## Sn1 Tm1 Zn1 (P63/mmc), same cell size and shape as TmZnAl
r²SCAN results
remark: doubtful: the run may have ended in a false, metastable or unconverged electronic or spin state
near-Fermi-level density of states (DOS, window half-width ≈ 0.2 eV): 2.678 states/eV per atom
spin polarization ratio near the Fermi energy: -85.92 %
largest on-site spin moment: 1.543 μB

## LiGaCl4 (I-4), at 2 GPa
GGA-PBEsol results
cell volume per atom: 22 A^3/atom

## C4 V2 W1 Zr1 (C2/m)
GGA-PBEsol results
minimum optical phonon frequency ω_min at the Γ point (imaginary modes negative): 76.86 cm-1

## Fe1 Mn2 O9 Sr3 (P3m1)
HSE results
largest on-site spin moment: 3.628 μB

## Au1 F1 Sr1 Te1 (P4/nmm)
CAM-B3LYP results
cell volume per atom: 23 A^3/atom

## Ge1 Li2 Te3 (P1)
HSE12 results
remark: doubtful: it includes the strain energy of another functional's geometry
E − E(Imm2 ordering): 48.33 meV atom⁻¹

## Cu4 Se3 (I41/amd)
MACE-MPA-0 (machine-learned potential) results
remark: without LO-TO splitting
highest-frequency Γ mode without LO–TO splitting: 295 cm-1

## Cu1 Sb2 Sr1 (P4/nmm)
PET-OMat-S (machine-learned potential) results
enthalpy of formation: -0.5 eV per atom